First-principles data

Crystal & Case & Functional & ¹¹⁵In nuclear quadrupole coupling constant [MHz] & Voronoi spin population of the atom [electrons] \\
\hline
bixbyite In$_{2}$O$_{3}$ & substitutional technetium impurity at the indium site, charge +2, spin 1, on the In site with 6 O at a mean 2.19 Å, about C2 symmetry, nucleus: In with 6 O at 2.10 to 2.37 Å, 3.41 Å from the atom with the most spin, mean of 2 alike & r2SCAN on HSE06 geometries & -78.5 & 0.005 \\